Simulation summary

Task: estimate the PBEsol result for the neutral In vacancy in tetragonal CaIn₂Ga₂ (I4/mmm, tetragonal) (25 atoms per supercell).
Answer: DOS within ~0.4 eV of E_F 0.367 states/eV per atom

Q: What does LDA give for a two-dimensional structure of monoclinic HfSn₂S₄Se₂ (C2/m, monoclinic) (2 ML)?
A: The CBM depth below vacuum is 5.86 eV.

Task: estimate the HLE17 result for the (100) surface of Al5P3As2 (C2) (8.8 Å film).
Answer: IP 6.26 eV

Task: estimate the r²SCAN+D3(BJ) result for Ta incorporated on the Se sublattice (site 2 of 2) in gamma-indium monoselenide (R3m, rhombohedral) (1 out of 14).
Answer: lattice parameter a 4.064 Å, unit cell dimension c 24.28 Å, average distance from the dopant site to its 3 nearest neighbors 2.600 Å and volumetric strain based on volume per atom -2.365 %

Q: What does HSE06 give for the trigonal Rb₂NaIrBr₆ (10-10) surface (P-3m1, trigonal) (12.7 Å slab)?
A: The mean nearest-neighbour distance is 2.741 Å, the distance between the top and bottom atomic planes of the slab is 10.65 Å and the minimum distance between any two atoms is 2.503 Å.

Task: estimate the PBEsol result for the (010) surface of Rh5Al (Cmmm) (11.4 Å film).
Answer: surface formation energy 2.63 J/m2

Q: What does r²SCAN give for a neutral Ga-on-Ni antisite in tetragonal Zr₄NiGa (I422, tetragonal) (24 atoms per supercell)?
A: The mean outward displacement of first-shell atoms from the defect site is 0.037 Å and the maximum host-atom displacement is 0.064 Å.

Task: estimate the r²SCAN+rVV10 result for Sn incorporated on the P sublattice (site 3 of 5) in monoclinic In₄Al₄P₇As (P2, monoclinic) (1 out of 14) (remark: doubtful).
Answer: net spin magnetisation per cell 0.325 Bohr magnetons and maximum local spin moment 0.115 Bohr magnetons

Q: What does HSE06 give for Ag incorporated on the Ru sublattice in tetragonal YbRu₂Ge₂ (I4/mmm, tetragonal) (1 out of 10)?
A: The DOS within ~0.4 eV of E_F is 0.424 states/eV per atom.

Task: estimate the HSE06 result for cubic Sb₅Se₈ (F-43m, cubic).
Answer: calculated energy band gap 0.00 eV

Measurements on undoped In2Te3 (sphalerite, high-temperature, F-43m) find a band gap of 1.0 eV (298 K, approximate).
Q: What does HSE06 give for Sb incorporated on the Te sublattice (3-fold site) in monoclinic indium(III) telluride (In₂Te₃) (Cm, monoclinic) (1 out of 21)?
A: The calculated largest spacing between adjacent energy levels near the Fermi level is 0.945 eV and the calculated HOMO-LUMO energy gap ΔE_HL is 0.000 eV.

Task: estimate the vdW-DF-cx result for the neutral Cu vacancy in tetragonal Sc₂Cu₂Bi (P4/mbm, tetragonal) (30-atom host supercell, chemical potentials taken from the elemental phases) (remark: doubtful: it includes the strain energy of another functional's geometry).
Answer: energy of formation 0.68 eV

Q: What does PBEsol give for triclinic SrAs₂Se₄ (P1, triclinic)?
A: The CBM effective mass is 0.27 mₑ.

Task: estimate the PET-MAD-S 1.6 (machine-learned potential) result for rhombohedral Cu₇In₆ (R-3m, rhombohedral) (remark: without LO-TO splitting).
Answer: highest-frequency Γ mode without LO–TO splitting 203 cm^-1

Task: estimate the PET-OMAD-S (machine-learned potential) result for rhombohedral Sc₂BiSe (R3m, rhombohedral).
Answer: bulk modulus 74 GPa

Q: What does LDA give for the tetragonal Hf₂WGa₂ (100) surface (P4/mbm, tetragonal) (3.4 Å slab)?
A: The workfunction is 3.98 eV.

Task: estimate the PET-OMAD-S+D3(BJ) (machine-learned potential) result for the neutral Ga vacancy (next to 1 N) in orthorhombic Ga₃BNP₃ (Amm2, orthorhombic) (32-atom host supercell, chemical potentials taken from the elemental phases).
Answer: energy of formation 3.35 eV

Task: estimate the rSCAN result for a two-dimensional structure of tetragonal silicon diselenide (SiSe₂) (P-4m2, tetragonal) (2 ML).
Answer: IP 5.11 eV

Task: estimate the SevenNet-l3i5 (machine-learned potential) result for orthorhombic Ti₃AlO (Cmcm, orthorhombic).
Answer: minimum optical phonon frequency ω_min at the Γ point (imaginary modes negative) 105.1 cm^-1

Q: What does vdW-DF2 give for the (100) surface of CaAu2Al (Pnma) (3.7 Å film) (remark: doubtful: it includes the strain energy of another functional's geometry)?
A: The surface formation energy is 0.64 J/m2.

When CuInS2 (I-42d) is measured, the ionisation energy is 5.05 eV.
Q: What does HSE06 give for the (010) facet of orthorhombic copper indium sulfide (CuInS₂) (Pna2₁, orthorhombic) (3.9 Å slab)?
A: The IP is 5.91 eV.

Task: estimate the r²SCAN result for the neutral Mg vacancy (next to 7 Cu, 1 Ir and 6 Mg) in trigonal Mg₃IrCu₂ (P-3m1, trigonal) (48 atoms per supercell).
Answer: maximum host-atom displacement 1.214 Å

Q: What does r²SCAN give for the cubic NbNiSn (110) surface (F-43m, cubic) (10.5 Å slab)?
A: The DOS within ~0.2 eV of E_F is 0.447 states/eV per atom.

Task: estimate the r²SCAN+D3(BJ) result for a sheet of CuB2C8N8 (C2/m) (2 layers).
Answer: CBM depth below vacuum 7.55 eV